Computed values

According to r2SCAN+rVV10, Sc5Te8 (No. 12) has a net magnetic moment μ of 0.0 μ_B/atom. According to r2SCANh, Sc16W15N48S (No. 146) has a net magnetic moment μ of 0.0 μ_B/atom. According to r²SCAN, Y15WAu16 (Fm-3m) has a net magnetic moment μ of 0.1 μ_B/atom. At the r²SCAN level, NdNiB5O10 (No. 14) (remark: 4f moments left out; the magnetic order is undecided) shows a net magnetic moment μ of 0.1 μ_B/atom. According to HSE06, MgZrN2 (No. 166) has a net magnetic moment μ of 0.0 μ_B/atom. At the r²SCAN level, Au4Ga3Sb3 (No. 156) shows a net magnetic moment μ of 0.0 μ_B/atom. At the r2SCAN+rVV10 level, NdFeRu (No. 74) (remark: 4f moments left out; the magnetic order is undecided) shows a net magnetic moment μ of 0.9 μ_B/atom. According to r²SCAN, ZnSn3Nb2O9 (No. 8) has a net magnetic moment μ of 0.0 μ_B/atom.